Simulation summary

DFT-r2SCAN run on (101) orthorhombic K6SeS2 surface in Immm, #71 finished: ionization potential = 3.4 eV
DFT-r2SCAN run on tetragonal SbB4As3O16 in P-4, #81 finished: formation energy = -1.8 eV per atom
optB86b-vdW run on 2H-tungsten sulfoselenide finished: density = 8.48 g/cm³, energy above competing phases = 6 meV/atom
r2SCAN+U+rVV10 run on ThTe2 in P-3m1 finished: bulk modulus = 22 GPa
r2SCAN+rVV10 run on orthorhombic SnSbO4 in Cmmm, #65 finished: bulk modulus = 188 GPa
DFT-r2SCAN run on (10-1) monoclinic SnNbO4 surface in Cm, #8 finished: surface energy = 0.6 J/m²
r2SCAN+rVV10 run on tetragonal Zn4Be16Se19 in I-4, #82, neutral Zn-site vacancy, Zn-rich chemical potentials finished: formation energy = 3.3 eV
LAK run on orthorhombic magnesium silicon arsenide in Pna2_1, #33 finished: density = 3.48 g/cm³, energy above competing phases = -36 meV/atom
r2SCAN+rVV10 run on (011) orthorhombic Li3SbSe4 surface in Pna2_1, #33 finished: surface energy = 0.4 J/m²
DFT-r2SCAN run on tetragonal Ti2Pt3AuAl14 in I4mm, #107 finished: formation energy = -0.7 eV per atom
DFT-r2SCAN run on Ti3Mo2Ru2 in R-3m, (01-15) surface finished: surface energy = 3.0 J/m²
r2SCAN+rVV10 run on rhombohedral calcium zirconium sulfide in R-3, #148 finished: theoretical band gap = 2.3 eV
DFT-HSE06 run on Ag2MgSn2Cl8 in Pnn2 finished: theoretical least direct gap = 3.31 eV
HISS run on monoclinic Ba19Se21 in C2/m, #12 finished: theoretical band gap by HISS = 2.01 eV, theoretical excess of the least direct gap over the band gap by HISS = 0.33 eV
PBE0 run on cubic perovskite rubidium magnesium fluoride in Pm-3m, #221 finished: band gap by PBE0 = 10.36 eV
DFT-r2SCAN run on NiIr2Sn6 in Immm finished: shear modulus = 42 GPa, Young's modulus = 112 GPa